At the PBE level, SnGeSe₂ (space group R-3m) ((0001) in-plane biaxial strain of +2.4%, no out-of-plane cell relaxation) shows a mean nearest-neighbor separation of 2.946 Å, a distance from tin to the closest atom in its first coordination shell of 3.046 Å and a d_max from Sn to its first coordination shell of 3.046 Å.
At the r2SCAN level, MgY₂O₄ (space group I4/mmm) (in the unit cell of MgLa₂O₄) shows a mean nearest-neighbor separation of 2.108 Å and a mean distance between the yttrium site and the 9 closest atoms of 2.651 Å.